- ordered Al₀.₅Ga₀.₅P₀.₂₅As₀.₅Sb₀.₂₅ (No. 1): SCAN (remark: doubtful: it includes the strain energy of another functional's geometry) enthalpy of mixing ΔH_mix from the I4̄ end members Ga₄PAs₂Sb and Al₄PAs₂Sb 3.732 meV per atom